First-principles data

La<sub>3</sub>Ni<sub>2</sub>S<sub>6</sub> [I4/mmm, No. 139], (001) plane strained biaxially by +1.2% | rMS-RPBEl | density of states within about 0.4 eV of the Fermi level 0.450 states/eV per atom
Os<sub>2</sub>Au<sub>5</sub>Si [Pbam, No. 55], same cell size and shape as Fe<sub>2</sub>Au<sub>5</sub>Si | HISS | density of states within about 0.4 eV of the Fermi level 0.405 states/eV per atom
V<sub>2</sub>GaS<sub>4</sub> [I4<sub>1</sub>/amd, No. 141], +1% uniaxial deformation along [110] | DFT-r2SCAN | density of states within about 0.4 eV of the Fermi level 0.436 states/eV per atom | largest spin moment on one atom 2.063 μB | energy relative to the unstrained cell 0.602 meV/atom | uniaxial stress, positive in tension 0.960 GPa
CoZr4N5 [I4/m], no spin | r²SCAN+rVV10 | density of states within about 0.4 eV of the Fermi level 0.552 states/eV per atom
LaScNb<sub>2</sub>Si<sub>2</sub> [Ima2, No. 46], same cell size and shape as LuScNb<sub>2</sub>Si<sub>2</sub> | r²SCAN+SOC | density of states within about 0.4 eV of the Fermi level 0.682 states/eV per atom
MgScRhPt [P-42m, No. 111] | DFT (LDA) | density of states within about 0.4 eV of the Fermi level 0.369 states/eV per atom
Fe13Ni [Amm2], +0.75% biaxial strain in the (100) plane | DFT-PBEsol (remark: doubtful) | density of states within about 0.4 eV of the Fermi level 1.201 states/eV per atom | spin polarisation near the Fermi level 4.93 % | largest spin moment on one atom 1.659 μB | energy relative to the unstrained cell 2.223 meV/atom | mean in-plane stress, positive in tension 4.559 GPa
C4H12AuN2O6 [C2/c], on the lattice of C4H12CuN2O6 | vdW-DF-cx | density of states within about 0.4 eV of the Fermi level 0.111 states/eV per atom
HfCo4Ge6 [I-42m] | SCAN (remark: doubtful: the average over energy may be far from the value at the Fermi level itself, and can even change the other way) | density of states within about 0.4 eV of the Fermi level 0.488 states/eV per atom
Sr<sub>2</sub>NiO<sub>2</sub>Br<sub>2</sub> [I4/mmm, No. 139], ferromagnetic (001) sheets with alternating magnetization | r²SCAN+D3(BJ) | density of states within about 0.4 eV of the Fermi level 0.250 states/eV per atom | largest spin moment on one atom 1.096 μB
Mo2TiCrN4 [Imma], on the lattice of Hf2TiCrN4 | DFT-PBEsol | density of states within about 0.4 eV of the Fermi level 0.637 states/eV per atom | spin polarisation near the Fermi level 19.69 % | largest spin moment on one atom 2.585 μB
Fe<sub>12</sub>Co<sub>3</sub>Ni [Pm-3m, No. 221] | SOGGA | density of states within about 0.4 eV of the Fermi level 0.821 states/eV per atom | spin polarisation near the Fermi level -12.92 % | largest spin moment on one atom 2.559 μB
Zr<sub>4</sub>NiPd<sub>3</sub>Bi<sub>4</sub> [Fmm2, No. 42] | SOGGA11 | density of states within about 0.4 eV of the Fermi level 0.720 states/eV per atom
CaPd<sub>4</sub>O<sub>8</sub> [R-3m, No. 166] | DFT-PBEsol | density of states within about 0.4 eV of the Fermi level 0.756 states/eV per atom
Ni<sub>8</sub>Al<sub>2</sub>P [Immm, No. 71], +2.4% uniaxial deformation along [100] | DFT-PBEsol | density of states within about 0.4 eV of the Fermi level 0.754 states/eV per atom | energy relative to the unstrained cell 5.489 meV/atom | uniaxial stress, positive in tension 6.644 GPa
Ge<sub>3</sub>Sc<sub>2</sub>Se<sub>3</sub>Te<sub>3</sub> [R3m, No. 160], at a pressure of 4 GPa | DFT-HSE06 | density of states within about 0.4 eV of the Fermi level 0.151 states/eV per atom
ScFeGe [I4/mmm, No. 139], NM calculation | AM05 | density of states within about 0.4 eV of the Fermi level 0.635 states/eV per atom
Re<sub>3</sub>SnS<sub>4</sub>Te<sub>4</sub> [R3m, No. 160] | DFT (LDA) | density of states within about 0.4 eV of the Fermi level 0.421 states/eV per atom
BaCrF<sub>6</sub> [Fm-3m, No. 225], ↑↑ spin arrangement | DFT-PBEsol | density of states within about 0.4 eV of the Fermi level 0.521 states/eV per atom | spin polarisation near the Fermi level 100 % | largest spin moment on one atom 1.578 μB
MoSi2 [Pnma] | LAK | density of states within about 0.4 eV of the Fermi level 0.090 states/eV per atom
L12 Cu3Al [Pm-3m] | DFT-PBEsol | density of states within about 0.4 eV of the Fermi level 0.304 states/eV per atom
Hf<sub>3</sub>ZrC<sub>2</sub>S<sub>2</sub> [P3m1, No. 156] | DFT-PBEsol | density of states within about 0.4 eV of the Fermi level 0.199 states/eV per atom
CTe2 [Ibam], at 6 GPa | HSE06+D3(BJ) | density of states within about 0.4 eV of the Fermi level 0.277 states/eV per atom
CaLaScCu<sub>6</sub> [P6/mmm, No. 191], same cell size and shape as CaLaGdCu<sub>6</sub> | PBEsol+U | density of states within about 0.4 eV of the Fermi level 0.675 states/eV per atom